Simulation summary

compound & space group & system & method & result \\
\hline
ScNi2Zn & Fm-3m & - & r²SCAN & unscreened plasma energy of free electrons 6.15 eV; lowest plasmon 6.41 eV; plasmonic quality −ε1/ε2 at 633 nm 0.32; sunlight absorbed by an opaque piece 37 %; daylight through a 10 nm film 33 %; mean interband ε2 from 800 to 2500 nm 19 \\
Heusler YAu2In & Fm-3m & - & r²SCAN & nearest neighbours (Au–In) 3.01 Å; nearest neighbours (Y–Au) 3.01 Å \\
Ag5Se & Cmmm & - & r²SCAN & unscreened plasma energy of free electrons 4.87 eV; least unscreened plasma energy over polarisations 4.33 eV; lowest plasmon 10.65 eV; plasmonic quality −ε1/ε2 at 633 nm 0.10; sunlight absorbed by an opaque piece 45 %; daylight through a 10 nm film 30 % \\
MgCo5(P2O7)4 & P1 & - & r²SCAN+U & net magnetic moment 0.0 μB per atom \\
VMo4Rh5 & Pmmm & - & r²SCAN & formation energy -0.2 eV per atom \\
K3InP2 & Ibam & - & r²SCAN+SOC & r2SCAN gap with the coupling 1.31 eV \\
YSnO2N & P63cm & 119Sn Mössbauer resonance & r²SCAN & isomer shift against CaSnO3 or SnO2 (Sn) 0.58 mm/s; quadrupole splitting (Sn) -0.28 mm/s; field gradient Vzz (Sn) 3.41 ×10²¹ V/m²; field gradient's asymmetry (Sn) 0.15 \\
beta-tin tetraborate & - & - & r²SCAN shifted to the HSE06 gap & refractive index at 589 nm (along a) 1.96; refractive index at 589 nm (along b) 1.94; refractive index at 589 nm (along c) 1.93 \\